Computed values

r²SCAN run on interfacial N-vacancy–H complex in the coherently strained Al0.25Ga0.75N/GaN(0001) heterostructure, 1.6 Å into the Al0.25Ga0.75N from interface 2, the N face, (000-1), of GaN against Al0.25Ga0.75N (remark: one site in one model; not checked against measurements) finished: binding energy (positive if bound) relative to interstitial H 5.0 Å into the Al0.25Ga0.75N (Fermi level at the CBM of GaN) = 1.96 eV